| crystal | space group | theory | remark | formation energy [eV atom⁻¹] |
|---|---|---|---|---|
| Ba3NAs | No. 194 | DFT (r2SCAN) | - | -1.02 |
| Ba2TiPbO6 | No. 38 | hybrid DFT (HSE06) | - | -2.50 |
| SbInS3 | No. 11 | PET-OMAD-S (machine-learned potential) | - | -0.43 |
| ordered Zr0.25Ti0.75Au | No. 99 | r2SCAN+rVV10 | doubtful: it includes the strain energy of another functional's geometry | -0.50 |